{"formula": "WMoN2", "sg": "R-3m", "xc": "LDA", "calculated band gap [eV]": 0.00}
{"formula": "Fe₆GaGe", "sg": "P6̄m2, no. 187", "case": "biaxially strained by -2% in the (0001) plane", "xc": "PBEsol+DMFT", "calculated band gap [eV]": 0.00}